Relaxed structures from a DFT study of the etch step (*C)2(*CH)CH + HCl(g) → (*C)(*CH)CHCl + *CH (HCl breaking the C-C back bond) on diamond(100)-(2×1), with one H on each dimer atom

They can include metastable forms, forms that only their symmetry keeps from distorting, and reference structures, such as a clean host or a free molecule. Many lattices were held, and may come from another functional. Learned potentials proposed many of the starting structures, and made any amorphous part.

A slab (128 C, 1 Cl and 33 H atoms), relaxed in r2SCAN+rVV10 with the first 64 atoms held:
162
Lattice="10.0616 0 0 0 10.0616 0 0 0 25" pbc="T T F"
H 0 0.053 6.001
H 2.515 0.054 6
H 5.031 0.055 6
H 7.546 0.054 6
H 0 2.539 6.028
H 2.516 2.54 6.028
H 5.031 2.541 6.029
H 7.546 2.54 6.028
H 0 5.085 6
H 2.516 5.085 6
H 5.031 5.085 6.001
H 7.546 5.085 6
H 0 7.57 6.028
H 2.517 7.57 6.029
H 5.031 7.57 6.028
H 7.544 7.57 6.029
C 0 0.473 7.012
C 2.515 0.473 7.011
C 5.031 0.474 7.012
C 7.546 0.473 7.011
C 0 2.096 7.029
C 2.515 2.097 7.029
C 5.031 2.097 7.03
C 7.546 2.097 7.029
C 0 5.504 7.012
C 2.515 5.504 7.012
C 5.031 5.504 7.012
C 7.546 5.504 7.012
C 0 7.127 7.03
C 2.516 7.127 7.03
C 5.031 7.127 7.029
C 7.546 7.127 7.03
C 1.258 0.11 7.818
C 3.773 0.11 7.818
C 6.288 0.11 7.818
C 8.804 0.11 7.818
C 1.258 2.446 7.843
C 3.773 2.446 7.844
C 6.289 2.446 7.844
C 8.804 2.446 7.843
C 1.258 5.141 7.818
C 3.773 5.141 7.819
C 6.288 5.141 7.819
C 8.804 5.141 7.818
C 1.258 7.477 7.843
C 3.774 7.477 7.843
C 6.288 7.477 7.843
C 8.804 7.477 7.843
C 1.258 3.808 8.638
C 3.773 3.808 8.638
C 6.289 3.808 8.638
C 8.804 3.808 8.638
C 1.258 8.839 8.638
C 3.773 8.839 8.638
C 6.288 8.839 8.638
C 8.804 8.839 8.638
C 1.258 1.258 8.823
C 3.773 1.258 8.823
C 6.288 1.258 8.823
C 8.804 1.258 8.823
C 1.258 6.289 8.823
C 3.773 6.289 8.824
C 6.288 6.289 8.824
C 8.804 6.289 8.823
C 0 3.809 9.563
C 2.515 3.809 9.563
C 5.031 3.809 9.564
C 7.546 3.809 9.563
C 0 8.84 9.563
C 2.516 8.84 9.563
C 5.031 8.84 9.563
C 7.546 8.84 9.563
C 0 1.261 9.675
C 2.515 1.261 9.675
C 5.031 1.261 9.675
C 7.546 1.261 9.675
C 0 6.292 9.675
C 2.516 6.292 9.675
C 5.031 6.291 9.675
C 7.546 6.292 9.675
C 0 2.556 10.457
C 2.515 2.556 10.457
C 5.031 2.556 10.457
C 7.546 2.556 10.457
C 0 7.587 10.457
C 2.516 7.587 10.456
C 5.031 7.587 10.456
C 7.546 7.587 10.457
C 0 0.009 10.569
C 2.516 0.009 10.569
C 5.031 0.009 10.569
C 7.546 0.009 10.569
C 0 5.039 10.569
C 2.515 5.039 10.569
C 5.031 5.039 10.569
C 7.546 5.039 10.569
C 1.258 2.559 11.308
C 3.773 2.559 11.308
C 6.288 2.559 11.308
C 8.804 2.559 11.308
C 1.258 7.589 11.308
C 3.773 7.589 11.308
C 6.289 7.589 11.308
C 8.804 7.589 11.308
C 1.258 0.01 11.494
C 3.773 0.01 11.494
C 6.288 0.01 11.494
C 8.804 0.01 11.495
C 1.258 5.04 11.494
C 3.773 5.04 11.495
C 6.289 5.04 11.494
C 8.804 5.04 11.494
C 1.258 1.372 12.289
C 3.773 1.372 12.289
C 6.288 1.372 12.289
C 8.804 1.372 12.29
C 1.258 3.707 12.313
C 3.773 3.707 12.313
C 6.288 3.707 12.313
C 8.804 3.707 12.313
C 1.258 6.402 12.288
C 3.773 6.402 12.289
C 6.288 6.402 12.288
C 8.804 6.401 12.288
C 1.259 8.738 12.312
C 3.773 8.738 12.312
C 6.288 8.739 12.312
C 8.805 8.739 12.314
C 0.001 1.723 13.103
C 2.515 1.723 13.103
C 5.03 1.723 13.103
C 7.546 1.724 13.102
C 0 3.345 13.119
C 2.515 3.345 13.12
C 5.031 3.345 13.12
C 7.546 3.346 13.119
C 0.001 6.752 13.102
C 2.516 6.753 13.103
C 5.031 6.753 13.103
C 7.546 6.751 13.102
C 0.001 8.374 13.117
C 2.516 8.376 13.119
C 5.03 8.376 13.119
C 7.546 8.374 13.116
H 0.006 1.288 14.108
H 2.513 1.282 14.108
H 5.029 1.283 14.107
H 7.541 1.289 14.11
H 0 3.763 14.133
H 2.515 3.764 14.133
H 5.03 3.765 14.132
H 7.547 3.764 14.133
H 0.001 6.309 14.105
H 2.516 6.312 14.106
H 5.031 6.312 14.107
H 7.546 6.31 14.106
H 0.014 8.792 14.132
H 2.516 8.796 14.131
H 5.029 8.796 14.132
H 7.533 8.791 14.133
H 8.703 9.741 15.607
Cl 9.039 0.24 16.71

A slab (128 C, 1 Cl and 33 H atoms), relaxed in r2SCAN+rVV10 with the first 64 atoms held:
162
Lattice="10.0616 0 0 0 10.0616 0 0 0 25" pbc="T T F"
H 0 0.053 6.001
H 2.515 0.054 6
H 5.031 0.055 6
H 7.546 0.054 6
H 0 2.539 6.028
H 2.516 2.54 6.028
H 5.031 2.541 6.029
H 7.546 2.54 6.028
H 0 5.085 6
H 2.516 5.085 6
H 5.031 5.085 6.001
H 7.546 5.085 6
H 0 7.57 6.028
H 2.517 7.57 6.029
H 5.031 7.57 6.028
H 7.544 7.57 6.029
C 0 0.473 7.012
C 2.515 0.473 7.011
C 5.031 0.474 7.012
C 7.546 0.473 7.011
C 0 2.096 7.029
C 2.515 2.097 7.029
C 5.031 2.097 7.03
C 7.546 2.097 7.029
C 0 5.504 7.012
C 2.515 5.504 7.012
C 5.031 5.504 7.012
C 7.546 5.504 7.012
C 0 7.127 7.03
C 2.516 7.127 7.03
C 5.031 7.127 7.029
C 7.546 7.127 7.03
C 1.258 0.11 7.818
C 3.773 0.11 7.818
C 6.288 0.11 7.818
C 8.804 0.11 7.818
C 1.258 2.446 7.843
C 3.773 2.446 7.844
C 6.289 2.446 7.844
C 8.804 2.446 7.843
C 1.258 5.141 7.818
C 3.773 5.141 7.819
C 6.288 5.141 7.819
C 8.804 5.141 7.818
C 1.258 7.477 7.843
C 3.774 7.477 7.843
C 6.288 7.477 7.843
C 8.804 7.477 7.843
C 1.258 3.808 8.638
C 3.773 3.808 8.638
C 6.289 3.808 8.638
C 8.804 3.808 8.638
C 1.258 8.839 8.638
C 3.773 8.839 8.638
C 6.288 8.839 8.638
C 8.804 8.839 8.638
C 1.258 1.258 8.823
C 3.773 1.258 8.823
C 6.288 1.258 8.823
C 8.804 1.258 8.823
C 1.258 6.289 8.823
C 3.773 6.289 8.824
C 6.288 6.289 8.824
C 8.804 6.289 8.823
C 0 3.809 9.563
C 2.515 3.809 9.563
C 5.031 3.809 9.564
C 7.546 3.809 9.563
C 0 8.84 9.563
C 2.515 8.84 9.563
C 5.031 8.84 9.563
C 7.546 8.84 9.563
C 0 1.261 9.675
C 2.515 1.261 9.675
C 5.031 1.261 9.675
C 7.546 1.261 9.675
C 0 6.292 9.675
C 2.515 6.292 9.675
C 5.031 6.292 9.676
C 7.546 6.292 9.675
C 0 2.556 10.457
C 2.515 2.556 10.457
C 5.031 2.556 10.457
C 7.546 2.556 10.457
C 0 7.587 10.456
C 2.515 7.587 10.456
C 5.031 7.587 10.456
C 7.546 7.587 10.456
C 0 0.009 10.569
C 2.515 0.009 10.569
C 5.031 0.009 10.569
C 7.546 0.009 10.569
C 0 5.039 10.568
C 2.515 5.04 10.569
C 5.031 5.039 10.569
C 7.547 5.039 10.569
C 1.258 2.559 11.308
C 3.773 2.559 11.308
C 6.289 2.559 11.309
C 8.804 2.559 11.308
C 1.258 7.59 11.308
C 3.773 7.59 11.307
C 6.288 7.589 11.308
C 8.804 7.59 11.307
C 1.258 0.01 11.494
C 3.773 0.01 11.494
C 6.289 0.01 11.495
C 8.804 0.01 11.494
C 1.258 5.04 11.494
C 3.773 5.04 11.494
C 6.289 5.04 11.494
C 8.804 5.04 11.494
C 1.258 1.372 12.289
C 3.773 1.372 12.289
C 6.289 1.372 12.29
C 8.804 1.372 12.29
C 1.258 3.708 12.313
C 3.773 3.708 12.313
C 6.289 3.708 12.313
C 8.804 3.708 12.313
C 1.258 6.402 12.289
C 3.772 6.402 12.287
C 6.289 6.401 12.287
C 8.805 6.402 12.287
C 1.258 8.739 12.313
C 3.772 8.739 12.312
C 6.289 8.739 12.313
C 8.805 8.738 12.312
C 0 1.723 13.103
C 2.516 1.723 13.103
C 5.031 1.724 13.103
C 7.547 1.724 13.104
C 0.001 3.345 13.119
C 2.516 3.346 13.12
C 5.031 3.346 13.12
C 7.546 3.346 13.12
C 0 6.753 13.103
C 2.515 6.754 13.103
C 5.03 6.751 13.1
C 7.547 6.75 13.1
C 0 8.376 13.12
C 2.515 8.376 13.119
C 5.031 8.376 13.118
C 7.547 8.375 13.118
H 0.001 1.282 14.107
H 2.516 1.282 14.108
H 5.03 1.285 14.108
H 7.547 1.284 14.108
H 0.001 3.766 14.132
H 2.516 3.765 14.132
H 5.031 3.767 14.133
H 7.546 3.767 14.133
H 2.517 6.312 14.107
H 5.02 6.296 14.098
H 7.556 6.297 14.099
H 10.06 6.313 14.107
H 0 8.796 14.133
H 2.515 8.796 14.132
H 5.024 8.806 14.129
H 7.554 8.804 14.13
H 6.251 7.468 15.517
Cl 6.252 7.115 16.75

A slab (128 C, 1 Cl and 33 H atoms), relaxed in r2SCAN+rVV10 with the first 64 atoms held:
162
Lattice="10.0616 0 0 0 10.0616 0 0 0 25" pbc="T T F"
H 0 0.053 6.001
H 2.515 0.054 6
H 5.031 0.055 6
H 7.546 0.054 6
H 0 2.539 6.028
H 2.516 2.54 6.028
H 5.031 2.541 6.029
H 7.546 2.54 6.028
H 0 5.085 6
H 2.516 5.085 6
H 5.031 5.085 6.001
H 7.546 5.085 6
H 0 7.57 6.028
H 2.517 7.57 6.029
H 5.031 7.57 6.028
H 7.544 7.57 6.029
C 0 0.473 7.012
C 2.515 0.473 7.011
C 5.031 0.474 7.012
C 7.546 0.473 7.011
C 0 2.096 7.029
C 2.515 2.097 7.029
C 5.031 2.097 7.03
C 7.546 2.097 7.029
C 0 5.504 7.012
C 2.515 5.504 7.012
C 5.031 5.504 7.012
C 7.546 5.504 7.012
C 0 7.127 7.03
C 2.516 7.127 7.03
C 5.031 7.127 7.029
C 7.546 7.127 7.03
C 1.258 0.11 7.818
C 3.773 0.11 7.818
C 6.288 0.11 7.818
C 8.804 0.11 7.818
C 1.258 2.446 7.843
C 3.773 2.446 7.844
C 6.289 2.446 7.844
C 8.804 2.446 7.843
C 1.258 5.141 7.818
C 3.773 5.141 7.819
C 6.288 5.141 7.819
C 8.804 5.141 7.818
C 1.258 7.477 7.843
C 3.774 7.477 7.843
C 6.288 7.477 7.843
C 8.804 7.477 7.843
C 1.258 3.808 8.638
C 3.773 3.808 8.638
C 6.289 3.808 8.638
C 8.804 3.808 8.638
C 1.258 8.839 8.638
C 3.773 8.839 8.638
C 6.288 8.839 8.638
C 8.804 8.839 8.638
C 1.258 1.258 8.823
C 3.773 1.258 8.823
C 6.288 1.258 8.823
C 8.804 1.258 8.823
C 1.258 6.289 8.823
C 3.773 6.289 8.824
C 6.288 6.289 8.824
C 8.804 6.289 8.823
C 0 3.809 9.563
C 2.515 3.809 9.563
C 5.031 3.809 9.564
C 7.546 3.809 9.563
C 0 8.84 9.563
C 2.516 8.84 9.563
C 5.031 8.84 9.563
C 7.546 8.84 9.563
C 0 1.261 9.675
C 2.515 1.261 9.675
C 5.031 1.261 9.675
C 7.546 1.261 9.675
C 0 6.292 9.675
C 2.516 6.292 9.675
C 5.031 6.292 9.676
C 7.546 6.292 9.675
C 0 2.556 10.457
C 2.516 2.556 10.456
C 5.031 2.556 10.457
C 7.546 2.556 10.457
C 0 7.587 10.456
C 2.516 7.587 10.456
C 5.031 7.587 10.457
C 7.546 7.587 10.457
C 0 0.009 10.569
C 2.516 0.009 10.568
C 5.031 0.009 10.569
C 7.546 0.009 10.569
C 0 5.039 10.569
C 2.515 5.04 10.569
C 5.031 5.04 10.569
C 7.546 5.04 10.569
C 1.258 2.558 11.308
C 3.773 2.558 11.308
C 6.288 2.559 11.308
C 8.804 2.559 11.308
C 1.258 7.589 11.308
C 3.773 7.59 11.308
C 6.288 7.589 11.308
C 8.804 7.589 11.308
C 1.258 0.01 11.494
C 3.773 0.01 11.494
C 6.289 0.01 11.494
C 8.804 0.01 11.494
C 1.258 5.04 11.494
C 3.773 5.04 11.494
C 6.289 5.04 11.494
C 8.804 5.04 11.494
C 1.258 1.371 12.289
C 3.773 1.371 12.289
C 6.288 1.372 12.289
C 8.804 1.372 12.289
C 1.258 3.707 12.313
C 3.773 3.707 12.313
C 6.288 3.708 12.313
C 8.804 3.707 12.313
C 1.258 6.402 12.289
C 3.773 6.403 12.289
C 6.288 6.402 12.289
C 8.804 6.402 12.289
C 1.259 8.739 12.311
C 3.773 8.739 12.313
C 6.287 8.739 12.312
C 8.804 8.739 12.313
C 0.001 1.723 13.103
C 2.515 1.722 13.103
C 5.031 1.722 13.103
C 7.546 1.724 13.102
C 0.001 3.345 13.119
C 2.516 3.345 13.12
C 5.031 3.345 13.12
C 7.546 3.346 13.119
C 0 6.753 13.103
C 2.515 6.754 13.103
C 5.031 6.754 13.103
C 7.546 6.753 13.103
C 0.001 8.375 13.117
C 2.516 8.377 13.119
C 5.031 8.377 13.12
C 7.545 8.374 13.114
H 0.006 1.287 14.109
H 2.514 1.282 14.108
H 5.032 1.282 14.108
H 7.541 1.289 14.108
H 0.001 3.764 14.133
H 2.516 3.765 14.132
H 5.031 3.765 14.132
H 7.547 3.766 14.132
H 0 6.313 14.107
H 2.515 6.313 14.107
H 5.03 6.313 14.107
H 7.546 6.314 14.108
H 0.014 8.793 14.132
H 2.514 8.798 14.132
H 5.032 8.798 14.133
H 7.532 8.791 14.131
H 8.621 9.806 15.551
Cl 8.894 0.201 16.718

A slab (128 C, 1 Cl and 33 H atoms), relaxed in r2SCAN+rVV10 with the first 64 atoms held:
162
Lattice="10.0616 0 0 0 10.0616 0 0 0 25" pbc="T T F"
H 0 0.053 6.001
H 2.515 0.054 6
H 5.031 0.055 6
H 7.546 0.054 6
H 0 2.539 6.028
H 2.516 2.54 6.028
H 5.031 2.541 6.029
H 7.546 2.54 6.028
H 0 5.085 6
H 2.516 5.085 6
H 5.031 5.085 6.001
H 7.546 5.085 6
H 0 7.57 6.028
H 2.517 7.57 6.029
H 5.031 7.57 6.028
H 7.544 7.57 6.029
C 0 0.473 7.012
C 2.515 0.473 7.011
C 5.031 0.474 7.012
C 7.546 0.473 7.011
C 0 2.096 7.029
C 2.515 2.097 7.029
C 5.031 2.097 7.03
C 7.546 2.097 7.029
C 0 5.504 7.012
C 2.515 5.504 7.012
C 5.031 5.504 7.012
C 7.546 5.504 7.012
C 0 7.127 7.03
C 2.516 7.127 7.03
C 5.031 7.127 7.029
C 7.546 7.127 7.03
C 1.258 0.11 7.818
C 3.773 0.11 7.818
C 6.288 0.11 7.818
C 8.804 0.11 7.818
C 1.258 2.446 7.843
C 3.773 2.446 7.844
C 6.289 2.446 7.844
C 8.804 2.446 7.843
C 1.258 5.141 7.818
C 3.773 5.141 7.819
C 6.288 5.141 7.819
C 8.804 5.141 7.818
C 1.258 7.477 7.843
C 3.774 7.477 7.843
C 6.288 7.477 7.843
C 8.804 7.477 7.843
C 1.258 3.808 8.638
C 3.773 3.808 8.638
C 6.289 3.808 8.638
C 8.804 3.808 8.638
C 1.258 8.839 8.638
C 3.773 8.839 8.638
C 6.288 8.839 8.638
C 8.804 8.839 8.638
C 1.258 1.258 8.823
C 3.773 1.258 8.823
C 6.288 1.258 8.823
C 8.804 1.258 8.823
C 1.258 6.289 8.823
C 3.773 6.289 8.824
C 6.288 6.289 8.824
C 8.804 6.289 8.823
C 2.512 3.806 9.56
C 5.029 3.802 9.561
C 7.546 3.809 9.564
C 10.06 3.814 9.562
C 0 8.844 9.557
C 2.515 8.839 9.553
C 5.038 8.832 9.575
C 7.542 8.84 9.576
C 0.01 1.274 9.659
C 2.518 1.262 9.67
C 5.038 1.252 9.683
C 7.543 1.259 9.68
C 2.512 6.286 9.664
C 5.034 6.288 9.68
C 7.541 6.298 9.688
C 10.055 6.297 9.676
C 2.505 7.579 10.432
C 0.026 0.035 10.531
C 5.033 2.548 10.458
C 0.004 2.565 10.45
C 2.517 2.554 10.454
C 7.547 2.556 10.457
C 5.031 7.579 10.477
C 7.534 7.597 10.492
C 10.047 7.591 10.458
C 2.524 0.013 10.555
C 7.561 0.002 10.583
C 2.505 5.032 10.558
C 5.022 5.025 10.561
C 7.541 5.041 10.573
C 10.053 5.046 10.57
C 5.043 10.05 10.591
C 3.775 2.55 11.307
C 6.29 2.546 11.31
C 1.261 2.562 11.303
C 8.81 2.572 11.302
C 1.252 7.587 11.285
C 3.747 7.574 11.283
C 8.779 7.623 11.343
C 8.869 0.05 11.438
C 6.29 7.571 11.382
C 1.274 0.017 11.471
C 3.77 0 11.487
C 1.247 5.041 11.489
C 3.754 5.025 11.477
C 6.271 5.014 11.487
C 8.798 5.056 11.503
C 6.313 10.05 11.561
C 8.928 8.84 12.248
C 1.264 1.373 12.281
C 3.775 1.362 12.29
C 6.298 1.363 12.303
C 8.823 1.386 12.267
C 1.258 3.71 12.309
C 3.77 3.699 12.308
C 6.286 3.692 12.311
C 8.806 3.717 12.315
C 6.248 6.336 12.303
C 1.236 6.406 12.276
C 3.727 6.378 12.257
C 8.78 6.437 12.322
C 1.277 8.739 12.274
C 3.722 8.718 12.277
C 6.21 8.667 12.464
H 8.118 8.979 12.902
C 0.007 1.727 13.094
C 2.516 1.72 13.1
C 5.033 1.716 13.109
C 7.562 1.719 13.096
C 0.004 3.349 13.117
C 2.516 3.343 13.116
C 5.029 3.337 13.118
C 7.55 3.333 13.117
C 2.485 6.747 13.081
C 4.943 6.695 13.084
C 10.057 6.793 13.105
C 4.89 8.342 13.112
C 0.057 8.419 13.08
C 2.494 8.371 13.085
C 7.502 6.563 13.19
C 7.026 7.921 13.761
H 7.547 5.852 14.023
H 2.509 1.279 14.105
H 5.03 1.278 14.114
H 7.578 1.276 14.095
H 10.056 1.277 14.093
H 7.546 3.734 14.136
H 0.009 3.768 14.131
H 2.519 3.763 14.128
H 5.029 3.76 14.13
H 4.901 6.242 14.082
H 2.491 6.31 14.087
H 0.016 6.381 14.121
H 2.498 8.804 14.093
H 4.809 8.751 14.126
H 0.084 8.856 14.076
H 6.241 7.617 14.433
Cl 7.896 8.843 15.089

A slab (128 C, 1 Cl and 33 H atoms), relaxed in r2SCAN+rVV10 with the first 64 atoms held:
162
Lattice="10.0616 0 0 0 10.0616 0 0 0 25" pbc="T T F"
H 0 0.053 6.001
H 2.515 0.054 6
H 5.031 0.055 6
H 7.546 0.054 6
H 0 2.539 6.028
H 2.516 2.54 6.028
H 5.031 2.541 6.029
H 7.546 2.54 6.028
H 0 5.085 6
H 2.516 5.085 6
H 5.031 5.085 6.001
H 7.546 5.085 6
H 0 7.57 6.028
H 2.517 7.57 6.029
H 5.031 7.57 6.028
H 7.544 7.57 6.029
C 0 0.473 7.012
C 2.515 0.473 7.012
C 5.031 0.474 7.012
C 7.546 0.473 7.012
C 0 2.096 7.029
C 2.516 2.097 7.029
C 5.031 2.097 7.03
C 7.546 2.097 7.029
C 0 5.504 7.012
C 2.516 5.504 7.012
C 5.031 5.504 7.012
C 7.546 5.504 7.012
C 0 7.127 7.03
C 2.516 7.127 7.03
C 5.031 7.127 7.029
C 7.546 7.127 7.03
C 1.258 0.11 7.818
C 3.773 0.11 7.818
C 6.288 0.11 7.818
C 8.804 0.11 7.818
C 1.258 2.446 7.843
C 3.773 2.446 7.844
C 6.289 2.446 7.844
C 8.804 2.446 7.843
C 1.258 5.141 7.818
C 3.773 5.141 7.819
C 6.288 5.141 7.819
C 8.804 5.141 7.818
C 1.258 7.477 7.843
C 3.774 7.477 7.843
C 6.288 7.477 7.843
C 8.804 7.477 7.843
C 1.258 3.808 8.638
C 3.773 3.808 8.638
C 6.289 3.808 8.638
C 8.804 3.808 8.638
C 1.258 8.839 8.638
C 3.774 8.839 8.638
C 6.288 8.839 8.638
C 8.804 8.839 8.638
C 1.258 1.258 8.823
C 3.773 1.258 8.823
C 6.288 1.258 8.823
C 8.804 1.258 8.823
C 1.258 6.289 8.823
C 3.774 6.289 8.824
C 6.288 6.289 8.824
C 8.804 6.289 8.823
C 2.512 3.807 9.56
C 5.028 3.802 9.561
C 7.545 3.809 9.564
C 10.06 3.814 9.562
C 0.001 8.844 9.554
C 2.514 8.839 9.556
C 5.039 8.832 9.578
C 7.54 8.839 9.575
C 0.013 1.276 9.656
C 2.518 1.261 9.671
C 5.038 1.251 9.684
C 7.542 1.259 9.678
C 2.511 6.287 9.667
C 5.035 6.288 9.683
C 7.54 6.297 9.687
C 10.057 6.295 9.674
C 0.005 2.565 10.449
C 2.504 7.581 10.438
C 0.031 0.038 10.523
C 5.033 2.547 10.459
C 2.518 2.554 10.454
C 7.547 2.556 10.457
C 5.032 7.58 10.483
C 7.532 7.595 10.489
C 10.049 7.587 10.454
C 2.525 0.011 10.559
C 7.561 0.003 10.578
C 2.504 5.033 10.561
C 5.02 5.024 10.561
C 7.538 5.039 10.572
C 10.052 5.046 10.571
C 5.044 10.049 10.593
C 3.775 2.549 11.308
C 6.291 2.545 11.311
C 1.261 2.563 11.303
C 8.81 2.571 11.301
C 1.247 7.59 11.293
C 3.747 7.574 11.289
C 8.781 7.616 11.328
C 8.875 0.054 11.418
C 6.294 7.567 11.391
C 1.273 0.019 11.473
C 1.245 5.043 11.492
C 3.754 5.026 11.48
C 6.268 5.012 11.486
C 8.795 5.054 11.502
C 3.772 10.059 11.492
C 6.313 10.05 11.563
C 8.924 8.84 12.209
C 1.265 1.374 12.28
C 3.776 1.361 12.291
C 6.297 1.36 12.302
C 8.825 1.382 12.263
C 1.258 3.71 12.31
C 3.771 3.699 12.309
C 6.286 3.688 12.312
C 8.805 3.714 12.316
C 6.242 6.33 12.303
C 1.231 6.409 12.282
C 3.728 6.379 12.261
C 8.77 6.435 12.318
C 1.269 8.745 12.287
C 3.729 8.714 12.284
C 6.213 8.661 12.485
H 8.065 9 12.789
C 0.008 1.726 13.091
C 2.517 1.72 13.101
C 5.033 1.714 13.11
C 7.564 1.709 13.093
C 0.004 3.348 13.117
C 2.516 3.342 13.117
C 5.029 3.335 13.12
C 7.55 3.328 13.119
C 2.482 6.748 13.087
C 4.948 6.689 13.09
C 10.041 6.793 13.108
C 4.903 8.329 13.126
C 0.026 8.423 13.085
C 2.494 8.371 13.094
C 7.474 6.551 13.188
C 7.17 7.954 13.778
H 7.533 5.836 14.013
H -0.001 1.279 14.092
H 2.508 1.279 14.105
H 5.029 1.274 14.114
H 7.579 1.262 14.096
H 7.545 3.727 14.139
H 0.009 3.765 14.131
H 2.52 3.763 14.129
H 5.031 3.761 14.13
H 4.91 6.239 14.083
H 2.491 6.31 14.092
H 10.059 6.38 14.124
H 4.808 8.726 14.134
H 2.505 8.8 14.104
H 0.027 8.865 14.089
H 8.008 8.491 14.184
Cl 6.405 7.753 15.486
